{"formula": "zinc-blende SiGe", "sg": "F-43m", "case": "(110) surface, 13.9 Å film, hydrogen-capped", "xc": "r²SCAN", "γ (relative to bulk and molecular H2) [J m⁻²]": 0.239}